Calculated properties

hydroxylated (111)-oriented slab of bixbyite Y₂O₃ with 3.1 bridged OH groups per nm², surface Y atom (bonded to 6 O, and to Cl of the adsorbate; 0.9 Å below the adsorbate-free surface's top heavy atom) beside reacted MoO2Cl2 (split into ClMoO2 (on O and Y) and Cl (on Y)), adsorption density 0.52 nm⁻² by r2SCAN ΔSCF on r2SCAN+rVV10 geometries (remark: its lab check passed, but had no case like this; other products may be lower; less sure for a transition metal in a compound) -> core-level Y 3d5/2 binding-energy shift (relative to the substrate's own line) 0.56 eV, initial-state part of the Y 3d5/2 shift (relative to the substrate's own line) 0.50 eV, final-state (screening) part of the Y 3d5/2 shift (relative to the substrate's own line) 0.06 eV